TlCd3(CO3)4 (R32) by r²SCAN shifted to the HSE06 gap -> theoretical offset of the absorption onset above the band gap 0.11 eV, direct absorption onset at α = 10 μm⁻¹ 1.22 eV, direct contribution to the absorption coefficient at 589 nm 5.4 per μm, ideal solar cell efficiency for a 0.5 μm thick absorber with direct absorption only 20.5 %